Calculated properties

At the HISS level, a sheet of Bi5SbSe2Te7 [Cm] (2 layers) (remark: doubtful) shows an ionization energy of 5.56 eV.
At the DFT (PBEsol) level, a neutral missing Cu atom (VCu) (site 1 of 3) in Cu3 O4 Ti1 [No. 10] (32-atom simulation cell, with respect to the elemental phases) shows a formation energy of 0.95 eV.
At the DFT (PBEsol) level, In substituting for Ga in MnRh6Ga [Pmmm] (1 in 4) shows a lattice constant a of 3.771 Å, a lattice constant b of 5.348 Å, a lattice constant c of 5.352 Å, a mean distance from the doped site to its 12 nearest neighbours of 2.732 Å and a change in volume per atom of 1.251 %.
At the r2SCAN+rVV10 level, Cu2 La1 Ni1 (11-20) [No. 160] (6.2 Å thick film) shows a density of states within about 0.2 eV of the Fermi level of 0.526 states/eV per atom.
According to mTASK, a Lu-for-Sn substitution (LuSn) in Mn3 Sn1 [No. 194] (1-in-6 replacement) has a density of states within about 0.4 eV of the Fermi level of 0.583 states/eV per atom, a spin polarisation near the Fermi level of -41.27 %, a net spin moment of the cell of 62.94 μB and a largest spin moment on one atom of 3.557 μB.
According to r2SCAN meta-GGA, Co2 Cu1 Pt3 (110) [No. 123] (7.6 Å thick film) has a work function of 5.08 eV.
According to r2SCAN meta-GGA, a neutral Co-on-Zn antisite in ScCo4Zn [F-43m] (24-atom cell) has a density of states within about 0.4 eV of the Fermi level of 0.902 states/eV per atom, a spin polarisation near the Fermi level of -57.34 %, a net spin moment of the cell of 25.41 μB and a largest spin moment on one atom of 1.895 μB.
At the r2SCAN meta-GGA level, Fe9 Ge1 (010) [No. 12] (6.0 Å thick film) shows a surface energy of 2.30 J/m2.
At the MACE-MPA-0 (machine-learned potential) level, Sc1 Si1 Sm1 [No. 139] shows a formation energy of -0.64 eV/atom.
According to MACE-MPA-0 (machine-learned potential), a neutral O vacancy (next to 3 Sc and 1 Zn) in MgSc4ZnO8 [R3m] (28-atom cell, from the pure elements) has a formation energy of 6.41 eV.
According to r2SCAN meta-GGA, neutral interstitial Sr (Sr<sub>i</sub>) in Au2 Pd3 Sr1 [No. 191] (36-atom simulation cell, with respect to the elemental phases) has a formation energy of 0.05 eV.
At the r2SCAN+D3(BJ) level, Se substituting for Te (3-fold site) in hexagonal Sb2Te [P-3m1] (16.7% Se) shows a lattice constant a of 4.285 Å, a lattice constant c of 17.66 Å, a mean distance from the doped site to its 3 nearest neighbours of 2.847 Å and a change in volume per atom of -1.634 %.